rSCAN run on Sn3PtS8 (P-3m1) (remark: doubtful: it includes the strain energy of another functional's geometry) finished: formation energy per atom = -0.49 eV per atom